Formula, Theory, Remark, Result
diffusion of tin along the Σ3 (112)[1-10] symmetrical tilt grain boundary in body-centered cubic molybdenum, r2SCAN meta-GGA, this method missed its lab check, relative stability of substitutional Sn (energy above the lowest-energy Sn state there) 0.00 eV; energy of the Sn_Mo–V_Mo pair relative to the most stable Sn state there 2.12 eV
Sn diffusion within the Σ5 symmetric tilt grain boundary with (210) boundary plane and [001] tilt axis in fcc Rh, r2SCAN meta-GGA, this method missed its lab check, relative stability of substitutional Sn (energy above the lowest-energy Sn state there) 0.00 eV; energy of the Sn_Rh–V_Rh pair relative to the most stable Sn state there 0.42 eV; Sn interstitial(cy) energy relative to the Sn ground-state configuration there 1.11 eV